DFT results

orthorhombic TmCd3 (Cmcm, no. 63)
functional: r²SCAN
bare plasma frequency ω_pl: 4.86 eV
root-mean-square Fermi velocity: 7.17 ×10⁵ m/s
λ × ρ_0: 15.9 ×10⁻¹⁶ Ω m²
minimum unscreened plasma frequency: 3.94 eV
largest principal plasma frequency: 5.67 eV
electrical resistivity times electron mean free path (ρ·λ) for transport along the best axis: 11.5 ×10⁻¹⁶ Ω m²

CuAuTe2 (I-42d)
functional: r²SCAN+rVV10
ε_2^inter(3 eV): 1.1
ε_2^inter(5 eV): 10

monoclinic BaW2O4(PO4)2 (P21/c, no. 14)
functional: r²SCAN
m_h* along b: 11 m_e
valence-band hole effective mass at an angle of 19° to the reciprocal axis a*: 14 m_e
effective mass of holes at 19° to the c-axis: 23 m_e

trigonal Pd2AuSn2 (P-3m1, no. 164)
functional: r²SCAN
bare plasma frequency ω_pl: 5.30 eV
root-mean-square Fermi velocity: 9.03 ×10⁵ m/s
λ × ρ_0: 16.2 ×10⁻¹⁶ Ω m²
minimum unscreened plasma frequency: 4.50 eV
largest principal plasma frequency: 5.65 eV
electrical resistivity times electron mean free path (ρ·λ) for transport along the best axis: 14.5 ×10⁻¹⁶ Ω m²

KAgTeBr6 (P312)
functional: HSE
computed energy band gap: 2.89 eV

orthorhombic Cs2MnAuS4 (Amm2, no. 38)
functional: r²SCAN+rVV10
electron effective mass along the a axis: 0.29 m_e
electron effective mass m_e* along the b direction: 2.6 m_e
electron effective mass along the c axis: 3.6 m_e

triclinic FeP4O12 (P-1, no. 2)
functional: HSE
computed energy band gap: 2.05 eV

tetragonal BaY4Zn5 (P4/mmm, no. 123)
functional: r²SCAN
L*: 77
redness (a*): 0.00
CIE b*: 1
metric chroma C*_ab: 1

tetragonal SrCo2GeAs (I4mm, no. 107)
functional: r²SCAN
density of states at the Fermi level: 0.44 per eV per atom

orthorhombic Sc2PtGa3 (Fmmm, no. 69)
functional: r²SCAN
L*: 78
redness (a*): -1
CIE b*: 3
metric chroma C*_ab: 4

monoclinic TeSe2 (P21, no. 4)
functional: GW (G₀W₀@r²SCAN)
computed direct band gap: 1.69 eV
QP renormalization factor Z_VBM: 0.75
QP weight at the CBM: 0.76
computed band gap including spin-orbit coupling: 1.32 eV
computed direct band gap with SOC: 1.60 eV

C12H14Cl2N2OS (P-1)
functional: r²SCAN+rVV10
pressure derivative of the band gap: -33.2 meV/GPa
computed ∂E_g/∂(ln V): 0.36 eV
computed logarithmic volume derivative of the minimum direct bandgap: 0.36 eV
bulk modulus: 10.7 GPa

orthorhombic La3Zn11 (Immm, no. 71)
functional: r²SCAN
average volume per atom: 19.3 Å^3/atom

orthorhombic Ca2Ir4PtB4 (Fmmm, no. 69)
functional: r²SCAN
electronic density of states N(E_F) with SO coupling: 0.08 per eV per atom
cohesive energy with SOC: 6.13 eV atom⁻¹

ZrTa2NbB4 (Pmm2)
functional: r²SCAN
small-sphere absorption in water over the 400–700 nm range: 13 μm²/μm³
small-sphere absorption in water over the 700–1350 nm range: 4.6 μm²/μm³

tetragonal Cu5AlP (P4/mmm, no. 123)
functional: r²SCAN
mean atoms-in-molecules (AIM) basin volume for Cu: 13.1 Å3
mean atoms-in-molecules (AIM) basin volume for Al: 8.2 Å3
mean atoms-in-molecules (AIM) basin volume for P: 15.4 Å3